Compound & Space group & System & Theory & Remark & Classical capture barrier from the configuration-coordinate curves (electron capture at charge +1) [eV] & Marcus capture barrier (electron capture at charge +1) [eV] & Marcus capture barrier (hole capture at charge 0) [eV] \\
\hline
ZnGaInO4 & P2/m & vanadium substituting for Ga, ordered cations, spin moment of 1 μB in the +1 charge state and 2 μB in the 0 charge state & r²SCAN & the carrier changes its orbital on the way; one charge would lose its carrier to a band; from an extrapolated curve; such barriers missed their lab check, and real ones can be far lower & 0.32 & 0.31 & 0.25 \\